Computed values

We ran r2SCAN meta-GGA on VHfTaC3 in Imm2 and found that its formation energy is -0.76 eV/atom.
When monoclinic AgGaP₂S₂Se₄ in C2 is calculated with rVV10, the formation energy is -0.24 eV/atom.
When triclinic As₃GeHg₂PSn in P1 is calculated with vdW-DF-cx (remark: doubtful: it includes the strain energy of another functional's geometry), the formation energy is 0.07 eV/atom.
We ran DFT (PBEsol) on AuFeO2 in R-3m (remark: doubtful: it relaxed to a cell whose proportions differ from the given one's by over 8%) and found that its formation energy is -0.84 eV/atom.
When orthorhombic N₄Y₃Zr in Cmmm is calculated with r2SCAN meta-GGA, the formation energy is -1.99 eV/atom.
When tetragonal Ga₂TiZn in P4/mmm is calculated with HSE06 hybrid DFT, the formation energy is -0.41 eV/atom.
We ran r2SCAN meta-GGA on cubic HfZn₃ in Pm3̄m and found that its formation energy is -0.21 eV/atom.
We ran MACE-MPA-0 (machine-learned potential) on hexagonal AgAuCs₂Te₂ in P6̄m2 and found that its formation energy is -0.70 eV/atom.
When orthorhombic AlKS₃ in Cmc2₁ is calculated with DFT (PBEsol), the formation energy is -0.77 eV/atom.
We ran vdW-DF-cx on monoclinic Al₂GaZn₂ in P2/m (remark: doubtful: it includes the strain energy of another functional's geometry) and found that its formation energy is 0.10 eV/atom.
When rhombohedral AlInO₄Zn in R3m is calculated with DFT (PBEsol), the formation energy is -2.11 eV/atom.
When Li2InAlSe4 in I-42m is calculated with DFT (PBEsol), the formation energy is -0.94 eV/atom.
We ran DFT (PBEsol) on Pd3Ni3CuAu2In3 in P-1 and found that its formation energy is -0.25 eV/atom.
We ran r2SCAN+SOC on MoP2 in C2/m and found that its formation energy is -0.52 eV/atom.
When rhombohedral Ba₂Br₆RbTl in R3 is calculated with WC, the formation energy is -2.05 eV/atom.
When BaLaZn4 in P6/mmm is calculated with r2SCAN meta-GGA, the formation energy is -0.31 eV/atom.
We ran DFT-LDA on tetragonal Al₃As₂Sb in I4̄m2 and found that its formation energy is -0.34 eV/atom.
When trigonal MoNbS₆Ti in P3m1 is calculated with DFT-LDA (remark: doubtful: it includes the strain energy of another functional's geometry), the formation energy is -1.20 eV/atom.
When InGaBi2 in I-42d is calculated with PET-MAD-S 1.6 (machine-learned potential), the formation energy is -0.06 eV/atom.
We ran MS0 on La2Zr2O5Te2 in I4/mmm (remark: doubtful: it includes the strain energy of another functional's geometry) and found that its formation energy is -3.08 eV/atom.
When In3GaAs2Bi2 in Pmm2 is calculated with r2SCAN+D4, the formation energy is -0.16 eV/atom.
When trigonal CaO₆SeSn in P312 is calculated with SevenNet-0 (machine-learned potential), the formation energy is -1.58 eV/atom.
When δ-AuSn in P63/mmc is calculated with LAK, the formation energy is 0.00 eV/atom. When AuSn (P63/mmc) is measured, the formation enthalpy is -30.5 kJ/mol (hexagonal, 298 K).
We ran HSE06 hybrid DFT on orthorhombic As₂Ga₃InSb₂ in Amm2 (remark: doubtful: it includes the strain energy of another functional's geometry) and found that its formation energy is -0.29 eV/atom.
When hexagonal GaNiSc in P6₃/mmc is calculated with DFT-LDA (remark: doubtful: it includes the strain energy of another functional's geometry), the formation energy is -0.68 eV/atom.
We ran SevenNet-l3i5 (machine-learned potential) on monoclinic Au₂Na₂O₄PbSn in C2 (remark: doubtful: it relaxed to a cell whose proportions differ from the given one's by over 8%) and found that its formation energy is -0.97 eV/atom.
When K3Ag3Sb2 in R-3m is calculated with r2SCAN meta-GGA, the formation energy is -0.43 eV/atom.
When monoclinic Br₂CdClCs in P2₁/m is calculated with r2SCAN meta-GGA, the formation energy is -1.63 eV/atom.
When orthorhombic AgAu₂Ca₆Mg₃ in Cmmm is calculated with HSE06 hybrid DFT, the formation energy is -0.32 eV/atom.
We ran r2SCAN meta-GGA on rhombohedral AlAs₃In₄N₂ in R3m and found that its formation energy is -0.18 eV/atom.
When tetragonal CdNaRbTe₂ in I4̄m2 is calculated with WC, the formation energy is -0.82 eV/atom.
We ran DFT (PBEsol) on cubic sodium nitride in Pm3̄m and found that its formation energy is 0.21 eV/atom.